Task: estimate the r2SCAN meta-GGA result for the MgCuP(101̄0) surface [P6̄2m, no. 189] (16.3 Å thick film).
Answer: surface energy 1.12 J/m^2

Task: estimate the r2SCAN meta-GGA result for a neutral Br monovacancy (V_Br) in a sheet of YBr₃ (32-atom simulation cell) (remark: doubtful: the cell's symmetry or starting geometry may have kept it from a lower structure).
Answer: thickness between the outermost atoms 3.551 Å, average nearest-neighbor outward relaxation at the defect site 0.483 Å and max. displacement of host atoms 0.504 Å

Task: estimate the PBEsol0 result for Li2Cu6ZrTiTe8 [F-43m] (remark: doubtful: it includes the strain energy of another functional's geometry).
Answer: mixing energy relative to LiCu₃TiTe₄ and LiCu₃ZrTe₄ in the P4̄3m structure 1.113 meV atom⁻¹

Task: estimate the MACE-MPA-0 (machine-learned potential) result for the YBiSe(100) surface [P4/nmm, no. 129] (6.3 Å thick film).
Answer: surface energy 0.57 J/m^2

Task: estimate the DFT-LDA result for Pt-site Ag (Ag_Pt) (14-fold site) in CaSc₂Pt₃ [P4/mmm, no. 123] (1-in-12 replacement) (remark: doubtful: it includes the strain energy of another functional's geometry).
Answer: substitution energy 1.64 eV

Q: What does r2SCAN meta-GGA give for the (11-20) surface of BaCaAu2As2 [P-3m1] (8.9 Å film) (remark: doubtful: it includes the strain energy of another functional's geometry)?
A: The surface energy is 0.79 J/m^2.

Q: What does PET-OMat-S (machine-learned potential) give for the CdVO₃(100) surface [Pnma, no. 62] (7.1 Å thick film)?
A: The surface energy is 0.59 J/m^2.

Task: estimate the r²SCAN+rVV10 result for Sb-site Sn (Sn_Sb) in CoNi₂Sb [P4/mmm, no. 123] (doped with 12.5% tin).
Answer: density of states within about 0.4 eV of the Fermi energy 0.843 states/eV per atom

Task: estimate the M06-SX result for Cs₂SnBrCl₃I₂ [Fmm2, no. 42].
Answer: calculated E_gap 2.59 eV

Task: estimate the r²SCAN+SOC result for IrPdZnSn [I4̄m2, no. 119].
Answer: density of states within about 0.2 eV of the Fermi energy 0.316 states/eV per atom and Fermi-surface average of v_F 7.482 10⁵ m/s

Q: What does SevenNet-0 (machine-learned potential) give for a neutral In antisite on the Al site (In_Al) (next to 1 As and 3 P) in ordered In₀.₅Al₀.₅P₀.₅As₀.₅ [Cm, no. 8] (36-atom supercell, referenced to the pure elements)?
A: The ΔE_f is 0.67 eV.

Q: What does DFT (PBEsol) give for the HgAlSCl(112̄0) surface [P3m1, no. 156] (3.6 Å thick film)?
A: The surface energy is 0.16 J/m^2.